First-principles data

| Crystal | Symmetry | System | Method | Remark | Triple donor level (3+/2+) above E_v [eV] | Triple donor level (3+/2+) below E_c [eV] |
|---|---|---|---|---|---|---|
| monoclinic HfO2 | P21/c | interstitial Mo, net spin 1 μB at charge +3 and 2 μB at charge +2, in a metastable form at charge +2 | r2SCAN meta-GGA | this method missed its lab check | 2.47 | 2.11 |